Computed values

1. Co2CuAl2 (I4/mmm): PBEsol net spin moment 0.5 μ_B/atom
2. V3MoO6 (R3), +2.4% uniaxial strain along [0001], other dimensions held: PBE (remark: doubtful) net spin moment 0.3 μ_B/atom
3. Cr3Si (Fm-3m): PBEsol net spin moment 0.3 μ_B/atom
4. Li4Cr3CoO8 (P2): PBE+U net spin moment 0.2 μ_B/atom
5. Co2NiCu2 (Imm2), biaxially strained by +1% in the (010) plane: PBEsol net spin moment 0.8 μ_B/atom
6. Y2Ti2O3S3 (P-4m2), under an applied pressure of 2.5 GPa: LDA net spin moment 0.0 μ_B/atom
7. CrVO4-III, -1% strain applied along the [001] axis: PBE net spin moment 0.5 μ_B/atom
8. Ti2Fe3Ga (P63/mmc), on the lattice of Zr2Fe3Ga: PBEsol (remark: doubtful) net spin moment 0.6 μ_B/atom